Computed values

Compound  Space group  Functional  Semilocal electron affinity [eV]  Semilocal ionisation energy [eV]
(111)-oriented thenardite-type Cd₂SiO₄ surface  -  DFT (r2SCAN)  3.44  5.62
(110)-oriented La₃InO₆ surface  Cmc2₁  DFT (r2SCAN)  1.90  5.19